{"formula": "amorphous oxide of In and Ga in the atomic ratio 1:5", "case": "O atom (neighbours Ga at 1.82 Å (which has 5 O), Ga at 1.85 Å (5 O)), non-defective cell, melt-quench realization 5, spectrum broadened by 1 eV, photon energies calibrated using the experimental ZnO peak", "xc": "LAK with a full core hole on r2SCAN geometries", "remark": "such values missed their lab check; a learned potential made the glass", "rising-edge energy at 0.25 Mb in the O K-edge absorption spectrum [eV]": 532.00, "O K-edge XAS intensity-weighted average energy (IWAE, 528–548 eV) [eV]": 538.76, "position of the 1st of 3 absorption peaks at the O K edge [eV]": 534.2, "energy of the 2nd of 3 peaks in the O K-edge XANES [eV]": 539.0, "O K-edge absorption peak energy (3rd of 3 peaks) [eV]": 545.2}
{"formula": "a-InGaZnO (In:Ga:Zn = 3:2:1)", "case": "O atom (neighbours In at 2.10 Å (which has 6 O), Ga at 2.13 Å (5 O), In at 2.17 Å (6 O), In at 2.18 Å (5 O)), non-defective cell, melt-quench realization 3, spectrum broadened by 1 eV, photon energies calibrated using the experimental ZnO peak", "xc": "r2SCAN with half a core hole", "remark": "such values missed their lab check; a learned potential made the glass", "rising-edge energy at 0.25 Mb in the O K-edge absorption spectrum [eV]": 531.64, "O K-edge XAS intensity-weighted average energy (IWAE, 528–548 eV) [eV]": 538.42, "position of the 1st of 2 absorption peaks at the O K edge [eV]": 533.6, "energy of the 2nd of 2 peaks in the O K-edge XANES [eV]": 540.1}
{"formula": "amorphous In-Ga-Zn oxide (In:Ga:Zn = 1:4:1)", "case": "O atom (neighbours Ga at 1.80 Å (which has 4 O), In at 2.07 Å (6 O), Zn at 2.09 Å (5 O)), defect-free, quenched sample 7, 1 eV broadening, energy scale calibrated to ZnO's measured peak", "xc": "LAK with a full core hole on r2SCAN geometries", "remark": "such values missed their lab check; a learned potential made the glass", "rising-edge energy at 0.25 Mb in the O K-edge absorption spectrum [eV]": 531.71, "O K-edge XAS intensity-weighted average energy (IWAE, 528–548 eV) [eV]": 538.66, "position of the 1st of 4 absorption peaks at the O K edge [eV]": 533.4, "energy of the 2nd of 4 peaks in the O K-edge XANES [eV]": 535.9, "O K-edge absorption peak energy (3rd of 4 peaks) [eV]": 539.7, "photon energy of the 4th of 4 absorption maxima at the oxygen K edge [eV]": 545.0}
{"formula": "amorphous oxide of In and Zn in the atomic ratio 5:1", "case": "O atom (neighbours In at 2.10 Å (which has 6 O), In at 2.19 Å (5 O), In at 2.21 Å (5 O), In at 2.27 Å (6 O)), non-defective cell, melt-quench realization 7, spectrum broadened by 1 eV, photon energies calibrated using the experimental ZnO peak", "xc": "r2SCAN with a full core hole", "remark": "such values missed their lab check; a learned potential made the glass", "rising-edge energy at 0.25 Mb in the O K-edge absorption spectrum [eV]": 531.40, "O K-edge XAS intensity-weighted average energy (IWAE, 528–548 eV) [eV]": 538.62, "position of the 1st of 3 absorption peaks at the O K edge [eV]": 532.8, "energy of the 2nd of 3 peaks in the O K-edge XANES [eV]": 540.0, "O K-edge absorption peak energy (3rd of 3 peaks) [eV]": 543.4}
{"formula": "InGaZnO4 in a low-density amorphous state at 5.24 g/cm³", "case": "O atom (neighbours Zn at 1.92 Å (which has 4 O), In at 2.07 Å (4 O), In at 2.12 Å (4 O); 1.87 Å from the defect) at an O vacancy (charge +2; the missing O was bonded to 1 In, 1 Ga and 1 Zn; nearest metals Zn at 1.8 Å, In at 2.3 Å, Ga at 2.5 Å, Ga at 3.5 Å and In at 4.0 Å), broadened by 1 eV, energy scale aligned to the experimental peak of ZnO", "xc": "LAK with a full core hole on r2SCAN geometries", "remark": "such values missed their lab check; a learned potential made the glass; includes a lasting rearrangement of the glass", "rising-edge energy at 0.25 Mb in the O K-edge absorption spectrum [eV]": 531.45, "O K-edge XAS intensity-weighted average energy (IWAE, 528–548 eV) [eV]": 538.17, "position of the 1st of 3 absorption peaks at the O K edge [eV]": 532.9, "energy of the 2nd of 3 peaks in the O K-edge XANES [eV]": 535.8, "O K-edge absorption peak energy (3rd of 3 peaks) [eV]": 545.7}
{"formula": "amorphous In-Ga-Zn oxide (In:Ga:Zn = 2:3:1)", "case": "O atom (of a hydroxyl; neighbours Zn at 2.08 Å (which has 5 O), In at 2.23 Å (6 O), In at 2.28 Å (7 O); H at 0.973 Å; 0.97 Å from the defect) at interstitial H (charge +1; as a hydroxyl; nearest metals Zn at 2.5 Å, In at 2.7 Å, Zn at 2.7 Å, In at 2.8 Å and Ga at 3.1 Å), 1 eV broadening, energy scale calibrated to ZnO's measured peak", "xc": "r2SCAN with a full core hole", "remark": "such values missed their lab check; a learned potential made the glass; includes a lasting rearrangement of the glass", "rising-edge energy at 0.25 Mb in the O K-edge absorption spectrum [eV]": 533.30, "O K-edge XAS intensity-weighted average energy (IWAE, 528–548 eV) [eV]": 539.23, "position of the 1st of 2 absorption peaks at the O K edge [eV]": 536.9, "energy of the 2nd of 2 peaks in the O K-edge XANES [eV]": 543.1}